Calculated properties

Crystal	Case	Functional	Remark	Hf(film)–Ru(electrode) contacts per unit interface area [per nm²]	Shortest contact distance between film Hf and electrode Ru atoms [Å]	Mean interfacial bond length between film Hf and electrode Ru [Å]
(111)-oriented polar orthorhombic Hf0.5Zr0.5O2 (space group Pca2_1) between short-circuited (0001)-oriented ruthenium electrodes	6 cation planes thick, ordered alloy, hcp Ru strained to fit the film, abrupt single-domain model, polarization counted from cubic fluorite, with 1/4 O removed for each outermost cation at its top interface, polarized toward the top interface, at the interface that the polarization points toward	r2SCAN+rVV10	not checked against measurements	17.7	2.87	3.31